Computed values

crystal & symmetry & functional & remark & result \\
\hline
orthorhombic ordered Mg$_{0.5}$Zn$_{0.5}$V$_2$O$_5$ & Amm2, #38 & r2SCAN+U & - & Θ$_{CW}$ 14 K \\
orthorhombic Sc$_4$CO & Imma, #74 & DFT-r2SCAN & metallic, and in good metals electrons carry most of the heat & B/G 1.68; v$_l$ 7.21 km s⁻¹; transverse sound velocity 4.15 km s⁻¹; average speed of sound 4.61 km s⁻¹; Debye temperature θ$_D$ 541 K; minimum phonon thermal conductivity 1.3 W/(m·K) \\
CaBe2Ge2-type Ir$_{2}$Si$_{2}$Tb & - & DFT-r2SCAN & - & product of resistivity and electron mean free path along the least favourable axis 39.3 ×10⁻¹⁶ Ω m² \\
hexagonal V$_3$CsF$_9$ & P6/mmm, #191 & r2SCAN+U & - & 3d-projected local density of states at the Fermi level per eV per vanadium atom 1.08; 2p-projected local density of states at the Fermi level per eV per fluorine atom 0.042 \\